Simulation summary

| crystal | symmetry | theory | remark | result |
|---|---|---|---|---|
| KMn2AsSe | I4mm | r2SCAN | - | maximum local moment m_max 4.00 μB; magnetisation μ0M 0.00 T; FM stabilisation energy against the most favourable competing order -438 meV per magnetic atom |
| NbWO3Cl4 | Cm | r2SCAN+rVV10 | the magnetic order is undecided | maximum local moment m_max 0.34 μB; magnetisation μ0M 0.06 T; Fermi-level spin polarization magnitude 100 %; FM stabilisation energy against the most favourable competing order 0.0 meV per magnetic atom |
| V2OBr4 | C2/m | r2SCAN+rVV10 | - | maximum local moment m_max 2.24 μB; magnetisation μ0M 0.31 T; Fermi-level spin polarization magnitude 100 %; FM stabilisation energy against the most favourable competing order 12 meV per magnetic atom |
| CrSeI | F-43m | r2SCAN | - | maximum local moment m_max 3.01 μB; magnetisation μ0M 0.42 T; FM stabilisation energy against the most favourable competing order 4 meV per magnetic atom |